{"compound": "monoclinic HfO2", "space_group": "P21/c", "system": "Si on Hf's site next to Si on Hf's site, charge -1, spin 1/2, about C1 symmetry, nucleus: O with 3 Hf at 2.11 to 2.21 Å, 2.59 Å from the atom with the most spin", "method": "DD-PBE0 on HSE06 geometries", "remark": "this charge is never the stable one", "isotropic ¹⁷O hyperfine coupling a [MHz]": -39.8, "axial ¹⁷O hyperfine coupling b (A∥ = a + 2b) [MHz]": -6.88, "quadrupole coupling eQVzz/h of ¹⁷O [MHz]": 0.92, "net spin on the atom (in its Voronoi cell) [electrons]": 0.061}